compound & space group & case & theory & remark & result & experiment \\
\hline
Ti7NiSi8 & Pm, no. 6 & - & PET-OMat-S (machine-learned potential) & - & volume 15 Å^3/atom & - \\
yttrium manganate & R3, no. 146 & - & revPBE & not the ground state & net spin moment 0.2 μB/atom & YMnO3 (hexagonal, P63cm): saturation moment per atom 0.04 μB (in a saturating field, average per Mn over oxygen-deficient strained film on Al2O3 with coexisting ferromagnetic and antiferromagnetic regions, SQUID magnetometry) \\
Cu2GaInO4 & P-3m1, no. 164 & - & MACE-MPA-0 (machine-learned potential) & - & G_VRH 43.81 GPa; Hill-averaged Young's modulus 118.1 GPa; elastic stiffness c11 176.9 GPa; elastic stiffness c12 83.61 GPa; elastic stiffness c13 87.24 GPa; elastic stiffness c33 336.9 GPa & - \\
alpha-quartz-type aluminium orthophosphate & - & - & DFT-r2SCAN & - & cell parameter a 4.951 Å; c 10.97 Å; density 2.610 g cm⁻³; average nearest-neighbour interatomic distance 1.560 Å; smallest separation between any aluminum atom and another atom 1.735 Å & a = 4.942, c = 10.97 Å (berlinite (α-quartz type), 298 K, X-ray diffraction), density 2.566 g/cm³ (trigonal, 293 K) \\
tungsten(IV) telluride & - & 2D form, +0.8% in-plane uniaxial strain perpendicular to the shortest lattice vector & DFT-PBEsol & - & calculated band gap Eg 1.2 eV & - \\
Cd2SeTe & P3m1, no. 156 & - & PET-MAD-S 1.6+D3(BJ) (machine-learned potential) & - & G_VRH 8.03 GPa; Hill-averaged Young's modulus 22.69 GPa; elastic stiffness c11 57.78 GPa; elastic stiffness c12 36.60 GPa; elastic stiffness c13 32.19 GPa; elastic stiffness c33 72.15 GPa & - \\
CaMgNF & I-4m2, no. 119 & - & DFT-r2SCAN & - & harmonic mean of the directional hole effective masses 0.908 m_e & - \\
K2CaC2O6 & R-3m, no. 166 & (0001) in-plane biaxial strain of +3%, no out-of-plane cell relaxation & PBE+D4 & - & harmonic mean of the directional hole effective masses 2.552 m_e & - \\
trigonal tellurium & - & at 3 GPa & PBE+D3(BJ) & - & lowest ω_opt(Γ) (< 0 if imaginary) 78.60 cm-1 & - \\
Pb2TiHfO6 & Amm2, no. 38 & - & DFT-PBEsol & - & ΔHf -2.5 eV/atom & - \\
Ca2ZnGe & Fmmm, no. 69 & - & SevenNet-l3i5 (machine-learned potential) & - & G_VRH 18.46 GPa; Hill-averaged Young's modulus 47.83 GPa; highest Gamma-point phonon wavenumber of the calculated cell 194.5 cm-1 & - \\
SnSi2 & I4/mmm, no. 139 & (110)-plane biaxial strain: -2.25% & DFT-PBE & - & calculated band gap Eg 0.0 eV & - \\
titanium disulphide & - & 2D form & DFT-PBE & - & ionization potential (IP) 5.8 eV & - \\
ZrNbCN & P4/mmm, no. 123 & (001)-plane biaxial strain: -0.5% & PET-OMat-S (machine-learned potential) & - & strain energy per atom 1.093 meV per atom; ⟨σ∥⟩ (tension positive) -2.972 GPa & - \\
Ba2ZrGeO6 & Amm2, no. 38 & - & DFT (LDA) & - & harmonic mean of the directional hole effective masses 1.415 m_e & - \\
Zr2Mo2Si3Ge & Pm, no. 6 & at the lattice parameters of Zr2Ta2Si3Ge & DFT-PBE & - & average nearest-neighbour interatomic distance 2.591 Å; mean distance between the molybdenum site and the 11 closest atoms 2.847 Å & - \\